First-principles data

crystal	space group	method	result
Li2PbTeO6	No. 146	r2SCAN	electron density-of-states effective mass 0.49 mₑ; Nc at room temperature 8.6e+18 per cm³; splitting between the lowest and second-lowest conduction bands 4.48 eV; effective hole mass 4.8 mₑ; hole DOS mass mdh 12 mₑ; Nv at room temperature 1e+21 per cm³
Zr3Ru2Cu	P4/mmm	r2SCAN	B0 165 GPa